- Al4PAs2Sb (Cm), (010) facet, film 4.1 angstroms in thickness: GGA-PBEsol ionization energy 5.6 eV
- RhAl3 (P4/mmm), (110) surface, 10.1 Å film: MACE-MPA-0 (machine-learned potential) surface formation energy 1.3 J/m²
- InGaO3 (R3c), (11-20) facet, film 7.9 angstroms in thickness: GGA-PBEsol surface formation energy 1.3 J/m²
- HgZnSe2O8 (Pm): PW91 average volume per atom 13 Å3/atom